DFT results

Compound	System	Functional	Remark	Change in work function on coating [eV]
Pd(111) (clean surface)	ordered monolayer of the carboxylic acid C9H18O2 (R-COOH → RCOO* + ½ H2, R = octyl), packing density 3.81 molecules/nm², 1 per supercell	rev-vdW-DF2	this kind of calculation missed its lab check; r2SCAN+rVV10's magnetism here may be an artefact; such changes were mostly too negative	-1.21